DFT results

| Compound | Symmetry | Theory | Net magnetic moment [μB/atom] |
|---|---|---|---|
| HfU2Na3N6 | C2/m, monoclinic | r2SCAN | 0.00 |
| CuCaSrO2Cl2 | I4mm, tetragonal | r2SCAN | 0.00 |